Calculated properties

- titanium-doped β-Ga2O3 (C2/m) at a doping level of 6.3×10²⁰ cm⁻³ (1.67% of the gallium sites), r2SCAN cell dimensions of the dopant-free crystal, periodic neutral dopants on 6-coordinate sites with O ligands, spin-orbit effects excluded: TASK on r²SCAN geometries (remark: not checked against measurements) second-lowest majority-spin Ti d conduction-band level, mean energy above the VBM 7.02 eV, second-lowest majority-spin Ti d resonant band minimum in the conduction band relative to the VBM 6.68 eV, second-lowest majority-spin Ti d CB-level top, E − E_VBM 7.53 eV, occupation of the second-lowest resonant Ti d level in the conduction band, spin-majority channel 0.0 %, Ti weight of the second-lowest majority-spin Ti d level in the CB 38 %